First-principles data

At the r2SCAN+rVV10 level, Ag1 Bi2 S5 Sb1 (space group Cmc21) shows an electrons per atom (filled shells, Ag 4d) of 9.8, a band centre from the valence band top (filled shells, Ag 4d) of -3.39 eV, an electrons per atom (filled shells, Bi 6s) of 1.9, a band centre from the valence band top (filled shells, Bi 6s) of -10.67 eV, an electrons per atom (filled shells, Bi 6p) of 2.2 and an electrons per atom (filled shells, Sb 5s) of 1.9.

At the r²SCAN level, LaNb2Fe9 (space group R-3m) shows a states at the Fermi level of 0.75 per eV per atom.

At the r²SCAN level, MoN2 (molybdenum dinitride) (space group P63/mmc) shows an electron mass (in the ab plane) of 1.4 m_e and an electron mass (along c) of 0.97 m_e.

At the r²SCAN level, Al2 Cr1 Rh4 Sc1 (space group P4/mmm) shows a states at the Fermi level per eV per atom of its element (Sc 3d) of 0.078, a states at the Fermi level per eV per atom of its element (Cr 3d) of 1.39, a states at the Fermi level per eV per atom of its element (Rh 4d) of 0.53 and a states at the Fermi level per eV per atom of its element (Al 3p) of 0.097.